First-principles data

Formula & Case & Functional & Remark & NQCC C_Q for ¹⁷O [MHz] \\
\hline
InGaZnO$_4$ (amorphous, low density, 4.75 g/cm³) & O atom (bonded to 1 Ga and 2 Zn at 1.81 to 1.92 Å) (the lower in coupling of 2 such), pristine structure from quench run 4 & r²SCAN with semicore states & such values missed their lab check; a learned potential made the glass & 3.91 \\